DFT results

* 2H-MoTe2 (P63/mmc), Re on Mo's site: r2SCAN+rVV10 with HSE06 band edges unpaired electrons (charge +1) 0.00, unpaired electrons (charge 0) 1, unpaired electrons (charge -1) 0.00
* eringaite (Ca3Sc2Si3O12), neutral Si vacancy, Si-rich: r²SCAN formation energy 13.91 eV